We ran r2SCAN on Mo3Si4 (I4/mmm, #139) and found that its D_calc is 6.94 g/cc, its decomposition energy (negative if stable) is 34 meV per atom, its energy of cohesion is 5.49 eV/atom and its DOS(EF) is 0.24 per eV per atom.